Computed values

## reaction Ru(C2H5)Cp(CO)* → Ru(C2H5)(CO)* + (Cp)* on Ru(10-11)
harmonic transition-state theory on optB88-vdW//rev-vdW-DF2 results
remark: the same calculation in rev-vdW-DF2 missed its lab check on barriers; a bond is so stretched that an adsorbate may be little more than its pieces; the barrier may be far too high, as the path may not begin at the reactant's lowest pose; the path may not begin at the reactant's pose
decadic logarithm of the forward rate coefficient in s⁻¹ at 200 °C: 2.5
decadic logarithm of the forward rate coefficient in s⁻¹ at 300 °C: 4.3
decadic logarithm of the forward rate coefficient in s⁻¹ at 400 °C: 5.5